Q: What does r²SCAN give for Gd2MgO4 (Pnma)?
A: The volume per atom is 14.8 Å^3/atom.

Task: estimate the r²SCAN result for MnAl3 (Pm-3m).
Answer: formation energy -0.19 eV per atom
As measured, MnAl3 (phase not stated) has a formation enthalpy of -15.3 kcal/mol (298 K).

Task: estimate the GGA-PBEsol result for FeV2N3 (P-6m2).
Answer: modulus of rigidity (G) 196 GPa and Young's modulus (Y) 484 GPa

Q: What does r²SCAN give for Mg5In3N4 (P-3m1) (spin polarization neglected)?
A: The volume per atom is 15.5 Å^3/atom.

Task: estimate the r²SCAN result for Co4Si3 (P2_1/m).
Answer: calculated band gap Eg 0.00 eV

Q: What does r2SCAN+U give for Cu2ZnMn(AsO4)2 (C2/m)?
A: The net magnetization is 0.00 μ_B/atom.

Q: What does r²SCAN give for Li4Hg2O3 (P4/mmm)?
A: The D_calc is 6.50 g/cm^3, the decomposition energy ΔEd (compound minus competing phases) is 33 meV atom⁻¹ and the atomisation energy per atom is 3.20 eV per atom.

Task: estimate the r²SCAN result for GeRu2O6 (Pbcn).
Answer: formation energy -1.33 eV per atom

Task: estimate the r2SCAN+rVV10 result for FeSc2RuTe6 (Pmn2_1).
Answer: D_calc 6.58 g/cm^3, decomposition energy ΔEd (compound minus competing phases) 161 meV atom⁻¹, atomisation energy per atom 4.21 eV per atom and electronic DOS g(EF) 0.28 per eV per atom

Task: estimate the r²SCAN result for the (110) surface of K2CuBi (Cmcm).
Answer: surface energy σ 0.28 J m-2

Q: What does r²SCAN give for Mo3Mn2C (I4/mmm)?
A: The largest local moment is 3.44 Bohr magnetons, the spontaneous magnetization is 0.00 T, the spin polarization ratio at the Fermi energy (absolute value) is 0.00 % and the min(E_non-FM) − EFM is -82 meV per magnetic atom.

Q: What does r²SCAN give for UNb3 (Fm-3m)?
A: The volume per atom is 18.9 Å^3/atom.

Task: estimate the r²SCAN result for Cs2CI (I-42d).
Answer: modulus of rigidity (G) 5 GPa and Young's modulus (Y) 12 GPa

Q: What does r2SCAN+rVV10 give for Nb3As4 (I-43d)?
A: The formation energy is -0.32 eV per atom.

Q: What does HSE give for Fr6Te2S (I4/mmm)?
A: The calculated min. direct gap is 2.26 eV.

Q: What does r²SCAN give for Cd7CoCr22S40 (C2)?
A: The D_calc is 4.09 g/cm^3, the decomposition energy ΔEd (compound minus competing phases) is 10 meV atom⁻¹ and the atomisation energy per atom is 3.96 eV per atom.

Task: estimate the r2SCAN+rVV10 result for Ba2(AsO4)F (Pbcm).
Answer: formation energy -2.87 eV per atom

Task: estimate the r2SCAN+rVV10 result for Y2ZnNiSe5 (P6_3/mmc).
Answer: formation energy -1.13 eV per atom

Task: estimate the r2SCAN+rVV10 result for MgSnSe (P4/nmm).
Answer: formation energy -0.91 eV per atom

Task: estimate the r²SCAN result for NbMnC (P4/nmm).
Answer: formation energy -0.44 eV per atom

Task: estimate the r²SCAN result for BaSrZrO4 (C2/m).
Answer: formation energy -3.38 eV per atom

Q: What does derived from G0W0 from HSE06 give for Rb3S2F (R-3c)?
A: The Eg(G0W0) − Eg(HSE06) is 1.73 eV.

Task: estimate the HSE result for In2WO3 (P21/c).
Answer: D_calc 7.39 g/cm^3

Q: What does r²SCAN give for Zr2Ir3Pt3 (Pmmm) (species: H2 N2 O2, one step: N2)?
A: The negative of the reaction energy for H2 uptake is 0.00 eV per molecule, the H2 mass uptake (step 1) is 0.00 %, the negative of the reaction energy for N2 uptake is 1.51 eV per molecule, the N2 mass uptake (step 1) is 1.4 %, the negative of the reaction energy for O2 uptake is 8.02 eV per molecule and the O2 mass uptake (step 1) is 2.4 %.

Q: What does r2SCAN+rVV10 give for NiZnP (Pnma)?
A: The D_calc is 6.70 g/cm^3, the atomisation energy per atom is 3.67 eV per atom and the electronic DOS g(EF) is 0.399 per eV per atom.

Task: estimate the r²SCAN result for the (112) surface plane of TaNiAs (Pnma) (spin polarization neglected).
Answer: surface energy σ 1.32 J m-2

Q: What does r²SCAN give for Fe4Al3 (I4/mmm)?
A: The largest local moment is 2.69 Bohr magnetons, the spontaneous magnetization is 0.00 T, the spin polarization ratio at the Fermi energy (absolute value) is 0.00 % and the min(E_non-FM) − EFM is -14 meV per magnetic atom.

Task: estimate the HSE06 fit to orders, Monte Carlo result for pyrochlore Lu2V2O7 (transition: Curie).
Answer: Curie point from an HSE06 fit to magnetic orderings 36 K
When it is measured, the Curie temperature is 72.5 K (pyrochlore).

Task: estimate the r2SCAN+rVV10 result for bismuth oxyiodide (P3m1).
Answer: net magnetization 0.00 μ_B/atom

Q: What does r²SCAN give for BaOs2O6 (Fm-3m)?
A: The modulus of rigidity (G) is 113 GPa and the Young's modulus (Y) is 289 GPa.

Q: What does r²SCAN give for K5In7 (P4/mmm)?
A: The formation energy is -0.17 eV per atom.

Q: What does r2SCAN+U give for Zn7Fe22O40 (P1)?
A: The D_calc is 5.16 g/cm^3 and the decomposition energy ΔEd (compound minus competing phases) is 20 meV atom⁻¹.